DFT results

r²SCAN+D3(BJ) gives C18H10Cl2O2Se2 (P-1) (under 4 GPa pressure) a unit cell dimension a of 3.555 Å, a lattice constant b of 8.425 Å, a c lattice constant of 10.93 Å, a ρ of 2.480 g/cm3, a mean nearest-neighbour (NN) spacing of 1.271 Å and a minimum first-shell distance around Cl of 1.729 Å.